DFT results

| formula | space group | case | theory | remark | result |
|---|---|---|---|---|---|
| bare (110) face of RuAl | - | C atom (bonded to H and 2 C, and to Ru of the surface; one of 4 alike) of intact adsorbed benzotriazole, coverage 1.00 per nm² | r2SCAN ΔSCF on r2SCAN+rVV10 geometries | its lab check passed, but had no case like this | C 1s binding energy (referenced to the Fermi level, calibrated to one measured line) 284.40 eV |
| InGaZnO4 | P2/m | Fe on Ga's site, Ga and Zn ordered in rows, charge +1, spin 2, about Cs symmetry, nucleus: Ga with 4 O at 1.87 to 1.91 Å, 3.1 Å from the atom with the most spin | DD-PBE0 on HSE06 geometries | - | ⁶⁹Ga nuclear quadrupole coupling eQV_zz/h -12.7 MHz; Voronoi atomic spin population ρ 0.004 electrons |
| zinc-blende BP | F-43m | C on B's site, charge +1, no free-carrier scattering | PBEsol (partly with r2SCAN force constants) + T-matrix and Boltzmann transport | the same calculation in r2SCAN missed its lab check on dopants that give free carriers | lattice heat conductivity for 1 × 10¹⁷ defects per cubic centimetre at room temperature 495 W/(m·K); lattice thermal conductivity (LTC) with 1 × 10^18 defects/cm^3 at room temperature 495 W/(m·K); phonon thermal conductivity at room temperature and a defect density of 1 × 10¹⁹ cm⁻³ 492 W/(m·K); κ_latt(300 K) at a defect concentration of 1×10²⁰ cm⁻³ 466 W/(m·K); κ_lat(300 K) at a defect concentration of 1×10²¹ cm⁻³ 340 W/(m·K) |
| amorphous In-Ga-O with In:Ga = 1:1 | - | In atom (bonded to 6 O; 4.00 Å from the defect) at an O vacancy holding one H (charge -1; as H on metal; the missing O was bonded to 2 In and 1 Ga; nearest metals In at 1.8 Å, In at 2.1 Å, Ga at 2.1 Å, In at 3.7 Å and Ga at 3.7 Å) | HSE06 on r2SCAN geometries | such values missed their lab check, which had only other elements; a learned potential made the glass; metals trap two of the electrons, and in HSE06 such forms are almost never as stable as charge +1; the sign means little, as η is near 1 | ¹¹⁵In quadrupolar coupling constant C_Q -151 MHz |
| free pair of neutral technetium and gold atoms | - | lowest electronic state found | scalar-relativistic r2SCAN | - | HOMO level at 0.9 Å separation -3.50 eV; HOMO level at 1 Å separation -3.99 eV; HOMO level at 1.1 Å separation -4.08 eV; HOMO level at 1.2 Å separation -3.90 eV; HOMO level at 1.3 Å separation -4.17 eV; HOMO level at 1.4 Å separation -4.01 eV |
| amorphous SiO₂ with 4.1 F/nm² | - | ligand transfer F* + AlCl(CH3)2 → Cl* + AlF(CH3)2, which hands Cl to a top Si atom (originally bonded to 3 O and 1 F), 1.45 nm² cell | r2SCAN+rVV10 | one patch of a glass that a learned potential made | net Bader charge on the reacting Si atom at the saddle point 3.32 e; net Bader charge on the reacting F atom at the saddle point -0.91 e; net Bader charge on the reacting Al atom at the saddle point 2.42 e; net Bader charge on the reacting Cl atom at the saddle point -0.79 e |
| SiMe4 adsorbed on bare NiSi(010), in the setting Pnma, whose b is the shortest axis | - | coverage 0.89 per nm², intact | r2SCAN+rVV10 | the thin slab distorts; the surface is metastable, as it has a lower form | length of the shortest adsorbate-to-surface H-Ni bond 2.06 Å; largest C-H bond length change, adsorbed minus free molecule 0.017 Å; largest Si-C bond length change, adsorbed minus free molecule 0.012 Å |
| an As dangling bond (backed by three Ga) with added H near the interface of HfO2 on GaAs(110) | - | 0.9 Å into the GaAs from interface 1, the upper (110) face of GaAs against HfO2 | HSE06 hybrid DFT | one site in one model; a lower structure may be missing; not checked against measurements | E_pass (vs. H₂ molecules, E_F at GaAs midgap, exothermic if negative) 0.50 eV |
| amorphous Si₃₆O₇₅H₆ cell representing SiO₂ with one OH per six silicon atoms | - | reaction Si-O + H2 → Si-H + H-O of one molecule with one Si-O bond, at one 1.63 Å bond picked for a low transition state, with the attacked Si bonded to 4 O, and the leaving O to 2 Si at an angle of 138° to the bond | r2SCAN on r2SCAN+rVV10 geometries | the same calculation in r2SCAN+rVV10 missed its lab check on reaction energies; the glass is a bond-switching model | reaction energy ΔE referenced to the isolated molecule and the bare glass, negative if favorable 0.90 eV |
| vacancy-compensated Lu-doped Pca2₁ HfO₂, Lu on 6.25% of cation sites and vacancies on 1.56% of O sites | - | stress-free, one quasi-random Hf30Lu2O63 cell, single domain, axis 1 the long one and 3 along the polarization as counted from fluorite | DFT-LDA | not checked against measurements | elastic stiffness C11 412 GPa; elastic stiffness C22 403 GPa; elastic stiffness C33 396 GPa; elastic stiffness C23 138 GPa; elastic stiffness C13 135 GPa; elastic stiffness C12 169 GPa |
| reaction [VO₂Cl(OH)]⁻ + Cl⁻ + H⁺ ⇌ [VO₂Cl₂]⁻ + H₂O in aqueous solution | - | - | ωB97M-V/C-PCM//B3LYP-D4 with no outer waters and a literature proton hydration energy | not checked against measurements, and ωB97M-V/SMD's mean absolute error on binding constants is 8.1 log units | base-10 logarithm of the equilibrium constant at 25 °C 1.1 |
| gas-phase reaction CH3C(CH3)NC(CH3)O → CH3C(CH3)N + CH3CO | - | - | optB88-vdW//PBE0-D3(BJ) | not checked against measurements | ΔH_rxn at 298 K 310.0 kJ/mol |
| amorphous In-Ga oxide (In:Ga = 1:5) | - | O atom (neighbours Ga at 1.83 Å (which has 4 O), Ga at 1.90 Å (4 O), Ga at 2.05 Å (4 O); 2.29 Å from the defect) at an O vacancy holding one H (charge -1; as H on metal; the missing O was bonded to 3 Ga; nearest metals Ga at 1.8 Å, Ga at 1.9 Å, Ga at 2.2 Å, Ga at 3.3 Å and Ga at 3.9 Å) | HSE06 on r2SCAN geometries | such values missed their lab check; a learned potential made the glass; metals trap two of the electrons, and in HSE06 such forms are almost never as stable as charge +1 | ¹⁷O QCC (C_Q) 5.59 MHz; electric field gradient asymmetry parameter 0.74 |
| stepped 4H-SiC(0001̄) surface with bilayer steps, H-terminated except at the reaction site | - | reaction PH3(g) → PH2* + H* (dissociative adsorption; PH2 goes to the Si atom and H to the C atom) at an atom of a step's edge and a top atom bonded to it (bare Si and bare C), 2.62 nm² cell | r2SCAN+rVV10 | - | transition-state interatomic distance of the P–Si bond made in the reaction 2.35 Å; transition-state interatomic distance of the H–C bond made in the reaction 1.82 Å; transition-state interatomic distance of the P–H bond broken in the reaction 1.56 Å; lower bound on the imaginary frequency of the transition state 1023 cm⁻¹ |
| one Ru atom on free-standing monolayer 1H-MoS2 with two S vacancies, one in each face and as close as they can be, at 6% biaxial tension | - | where it lands | r2SCAN+rVV10 | the spin state depends on the k-mesh | Hirshfeld spin moment of Ru 0.28 μB; total magnetic moment 2 μB |
| ring opening of adsorbed cyclo[CCCH(O)CHCHCH] to CHCHCHCCCHO* on Ir(211) | - | - | harmonic transition-state theory on RPBE//rev-vdW-DF2 | - | base-10 logarithm of the forward reaction rate constant in s⁻¹ at 200 °C 5.0; base-10 logarithm of the forward reaction rate constant in s⁻¹ at 300 °C 6.5; base-10 logarithm of the forward reaction rate constant in s⁻¹ at 400 °C 7.5; decadic logarithm of the backward rate coefficient in s⁻¹ at 300 °C -0.3 |
| scandium rhenium oxide ScRe₂O₆ | P2₁/c, No. 14 | r2SCAN structure, axes b < c < a | LAK + Boltzmann transport with a constant relaxation time | the same calculation in r2SCAN missed its lab check on Hall coefficients for a constant mean free path; so anisotropic that a polycrystal's value can lie far from the mean | 295 K ordinary Hall coeff. (low field, avg. over directions, − for electrons, + for holes) -6.22 ×10⁻¹⁰ m³/C |
| first transition state (TS1) for breaking the Si-N bond of the Si3N4 model cluster Si(NH₂)₂(OH)-NHSiH₃ with NH₂O⁻(aq) | - | 3 further explicit waters, etchant at 1 mol/L, associative path; at this point: Si-O forms | ωB97M-V/SMD//B3LYP-D4 | - | WBI of the Si–N bond to the leaving group 0.74; charge of the central Si in Knizia's intrinsic atomic orbital scheme 1.75 e; leaving-nitrogen IAO charge -1.18 e; WBI of the forming Si–O bond 0.19 |
| adlayer of Cp on Ru/Si-terminated CsCl-type RuSi(110) | - | 1.7 nm² cell | optB88-vdW//rev-vdW-DF2 | not checked against measurements | adsorbate formation energy averaged over the layer, 0.6 nm⁻², with chemical potentials set by CH₄(g) and H₂(g) 5.18 eV; adsorbate formation energy averaged over the layer, 1.2 nm⁻², with chemical potentials set by CH₄(g) and H₂(g) 5.14 eV; adsorbate formation energy averaged over the layer, 1.8 nm⁻², with chemical potentials set by CH₄(g) and H₂(g) 5.27 eV; adsorbate formation energy averaged over the layer, 2.4 nm⁻², with chemical potentials set by CH₄(g) and H₂(g) 5.27 eV; adsorbate formation energy averaged over the layer, 2.9 nm⁻², with chemical potentials set by CH₄(g) and H₂(g) 5.38 eV; adsorbate formation energy averaged over the layer, 3.5 nm⁻², with chemical potentials set by CH₄(g) and H₂(g) 5.49 eV |
| outward hopping of F at the Si termination of CoSi₂(111) | - | 2.0 F atoms/nm², from its most stable site up to 2.58 Å deep to that on the surface | RPBE on rescaled rev-vdW-DF2 geometries | not checked against measurements; the thin clean slab is slightly more stable with its upper planes slid; the saddle leads to a state with a displaced host atom | zero-point-exclusive overall barrier height 0.81 eV |
| neutral loss of PH₃ on electron ionization of gaseous Co(CO)₂(NO)(PH₃) (products: Co(CO)₂(NO)⁺ + PH₃ + 2 e⁻) | - | - | B2GP-PLYP-D3(BJ)//ωB97X-D3(BJ) | not checked against measurements | thermodynamic threshold energy at 0 K 8.76 eV |
| gaseous YH(NHMe)2⁻ | - | doublet, anion of: hydridobis(methylamido)yttrium | ωB97X-D3(BJ) | - | ZPE 2.959 eV |
| amorphous mixed oxide of indium, gallium and zinc in the atomic proportions 3:1:1 | - | O atom (of a hydroxyl; neighbours Ga at 2.04 Å (which has 5 O), In at 2.28 Å (5 O), In at 2.34 Å (6 O); H at 0.979 Å; 0.98 Å from the defect) at interstitial H (charge +1; as a hydroxyl; nearest metals Ga at 2.5 Å, Zn at 2.6 Å, In at 2.7 Å, In at 2.9 Å and In at 3.1 Å), 1 eV broadening, energy scale calibrated to ZnO's measured peak | r2SCAN with a full core hole | not checked against measurements; a learned potential made the glass | σ_peak (O K-edge absorption, 1st of 2 peaks) 1.43 Mb; O K-edge XAS peak cross-section (peak 2 of 2) 1.07 Mb |
| H⁻ production by DEA to gas-phase TiHF₂ with TiF₂ as the neutral fragment | - | - | CCSD(T)//ωB97X-D3(BJ) | not checked against measurements | thermodynamic threshold energy at 0 K 2.14 eV |
| N on O's site in amorphous In-Ga-Zn oxide (In:Ga:Zn = 1:1:2) | - | at an O site originally bonded to Ga at 1.79 Å, Ga at 1.85 Å, Zn at 1.94 Å | r2SCAN meta-GGA | a learned potential made the glass; not checked against measurements, and a related check on crystals missed; one site in one model | reaction energy ΔE for V_O (charge 0) + ½N₂ → filled site (charge -1) with E_F at the conduction band minimum (negative if favourable) 0.44 eV; reaction energy ΔE for V_O (charge +2) + ½N₂ → filled site (charge -1) with E_F at the conduction band minimum (negative if favourable) 0.76 eV |
| substrate-free cubic CeO₂ film (Fm-3m fluorite phase, (110) orientation, 8 cation layers) | - | in-plane lattice relaxed, with areas as cut, bare | r2SCAN+rVV10 | this method missed its lab check | cation layer 1–2 spacing change vs. bulk (layer 1 at surface, avg. of both sides) -12.0 %; cation layer 2–3 spacing change vs. bulk (layer 1 at surface, avg. of both sides) 7.8 %; cation layer 3–4 spacing change vs. bulk (layer 1 at surface, avg. of both sides) -1.8 %; cation layer 4–5 spacing change vs. bulk (layer 1 at surface, avg. of both sides) 3.4 % |
| dissociation Al(C₂H₅)₂(acac)* → Al(C₂H₅)₂* + acac* on the Al/Rh-terminated RhAl(110) surface | - | acac: acetylacetonate | r2SCAN+rVV10//rev-vdW-DF2 | the same calculation in rev-vdW-DF2 missed its lab check; only an estimate, as no saddle converged | reaction barrier measured from the adsorbed reactant 1.31 eV; E_TS − E(gas-phase reactant) -0.68 eV |
| In₂O₃ (amorphous) | - | O atom (neighbours In at 2.03 Å (which has 4 O), In at 2.08 Å (6 O), In at 2.09 Å (5 O); 2.72 Å from the defect) at an O vacancy holding one H (charge +1; as H on metal; the missing O was bonded to 4 In; nearest metals In at 2.0 Å, In at 2.1 Å, In at 2.4 Å, In at 2.4 Å and In at 3.7 Å) | HSE06 ΔSCF on r2SCAN geometries | not checked against measurements; a learned potential made the glass; without the cell's charged background, about 0.2 eV higher per unit of positive charge | XPS chemical shift ΔE_b of the O 1s level relative to its mean in the defect-free film 0.12 eV |
| dissociation of adsorbed SiO into adsorbed O and Si on Si-terminated tetragonal MoSi₂(112) | - | - | rev-vdW-DF2 | this method missed its lab check; the surface itself rearranges | reaction barrier measured from the adsorbed reactant 0.84 eV |
| InMe3 adsorbed on fluorinated α-Al2O3(0001), with 15.3 bridging F per nm² | - | coverage 0.73 per nm², intact | r2SCAN+rVV10 | - | net QTAIM charge of the adsorbate 0.04 e; adsorption-induced vacuum level shift 0.02 eV |
| the gas-phase dissociative ionization e⁻ + GaMe(PH3) → Ga(PH3)⁺ + CH3 + 2 e⁻ | - | - | CCSD(T)//ωB97X-D3(BJ) | not checked against measurements | thermodynamic threshold energy at 0 K 7.95 eV |
| platinum silicide (PtSi) | Pnma, No. 62 | isolated [010] wire in vacuum, 0.86 nm in diameter,, 14 atoms per repeat, as Pt7Si7 | RPBE on rescaled r2SCAN geometries | partly reconstructed from the ideal cut | g(E_F), electronic density of states per atom at the Fermi level 0.388 states/(eV atom) |